Calculated properties

When Hf6PtSn in P3 is calculated with MS2 (remark: doubtful: it includes the strain energy of another functional's geometry), the total energy with respect to the P-3-ordered phase is -0.280 meV per atom.